{"formula": "Si2N2O", "sg": "Cmc21", "case": "B on Si's site next to O on N's site, charge +1, spin 1/2, about C1 symmetry, nucleus: B with 1 O at 1.35 Å and 2 N at 1.44 to 1.55 Å, part of the defect, 1.55 Å from the atom with the most spin", "xc": "DD-PBE0 on HSE06 geometries", "isotropic hyperfine parameter a for ¹¹B [MHz]": -23.8, "¹¹B anisotropic hyperfine constant b (A∥ = a + 2b) [MHz]": 2.93, "nuclear quadrupole coupling constant of ¹¹B [MHz]": 3.52, "integrated spin magnetization in the atom's Voronoi volume [electrons]": -0.011}
{"formula": "cubic boron nitride (BN)", "sg": "F-43m, #216", "case": "magnesium-hydrogen pair (Mg_{B}–H_{i}), charge -1, spin 1/2, about C3v symmetry, nucleus: B with 4 N at 1.51 to 1.61 Å and 1 H at 1.61 Å, 1.61 Å from the atom with the most spin, mean of 3 alike", "xc": "r2SCAN on HSE06 geometries", "remark": "this charge is never the stable one; in a test radical the isotropic part was over 25% off the all-electron value", "isotropic hyperfine parameter a for ¹¹B [MHz]": -0.18, "¹¹B anisotropic hyperfine constant b (A∥ = a + 2b) [MHz]": 1.90}
{"formula": "zircon-type hafnium orthosilicate", "case": "boron-vacancy pair (B_{Si}–V_{O}), charge +2, spin 1/2, about Cs symmetry, nucleus: B with 3 O at 1.34 to 1.41 Å, part of the defect, 1.41 Å from the atom with the most spin", "xc": "HSE06", "remark": "in a test radical the isotropic part was over 25% off the all-electron value", "isotropic hyperfine parameter a for ¹¹B [MHz]": -27.0, "¹¹B anisotropic hyperfine constant b (A∥ = a + 2b) [MHz]": 4.57}
{"formula": "w-aluminum nitride", "case": "boron-oxygen pair (B_{Al}–O_{N}), charge 0, spin 1/2, about Cs symmetry, nucleus: B with 3 N at 1.59 to 1.60 Å and 1 Al at 2.46 Å, part of the defect and with the most spin", "xc": "r2SCAN on HSE06 geometries", "remark": "in a test radical the isotropic part was over 25% off the all-electron value", "isotropic hyperfine parameter a for ¹¹B [MHz]": 147, "¹¹B anisotropic hyperfine constant b (A∥ = a + 2b) [MHz]": 34.9}
{"formula": "c-silicon", "case": "boron-selenium pair (B_{Si}–Se_{Si}), charge 0, spin 1/2, about Cs symmetry, nucleus: B with 3 Si at 2.07 Å and 1 Se at 2.38 Å, part of the defect, 4.1 Å from the atom with the most spin", "xc": "HSE06", "remark": "probably depends on the cell's size; in a test radical the isotropic part was over 25% off the all-electron value", "isotropic hyperfine parameter a for ¹¹B [MHz]": 7.26, "¹¹B anisotropic hyperfine constant b (A∥ = a + 2b) [MHz]": 4.67}
{"formula": "B1 magnesia", "case": "boron-boron pair (B_{Mg}–B_{Mg}), charge +1, spin 1/2, about C2 symmetry, nucleus: B with 3 O at 1.43 to 1.49 Å, 1 B at 1.82 Å and 3 Mg at 2.43 to 2.44 Å, part of the defect and with the most spin, mean of 2 alike", "xc": "r2SCAN on HSE06 geometries", "remark": "this charge is never the stable one; in a test radical the isotropic part was over 25% off the all-electron value", "isotropic hyperfine parameter a for ¹¹B [MHz]": 193, "¹¹B anisotropic hyperfine constant b (A∥ = a + 2b) [MHz]": 28.9}
{"formula": "3C-silicon carbide", "case": "boron-nitrogen pair (B_{C}–N_{C}), 3C polytype, charge +1, spin 1/2, about Cs symmetry, nucleus: B with 4 Si at 1.91 to 1.98 Å, part of the defect and with the most spin", "xc": "HSE06", "remark": "in a test radical the isotropic part was over 25% off the all-electron value", "isotropic hyperfine parameter a for ¹¹B [MHz]": 7.27, "¹¹B anisotropic hyperfine constant b (A∥ = a + 2b) [MHz]": 23.1}